DFT results

At the r2SCAN+rVV10 level, Ba4Cl2N4W (space group P2_1/m) shows a mean electron mass of 0.79 m_e.

According to r2SCAN+rVV10, MoSe10V4 (space group R3m) has a mean electron mass of 1.30 m_e.